Computed values

## diamond cubic Si in Fd-3m, Cr-C pair (Cr(i)–C(Si)), charge 0, spin 2, about Cs symmetry, nucleus: Si with 3 Si at 2.31 to 2.36 Å and 1 Cr at 2.39 Å, 2.39 Å from the atom with the most spin
hybrid DFT (HSE06) results
remark: the isotropic part lacks core polarization
isotropic ²⁹Si hyperfine coupling a: 42.8 MHz
axial ²⁹Si hyperfine coupling b (A∥ = a + 2b): 4.28 MHz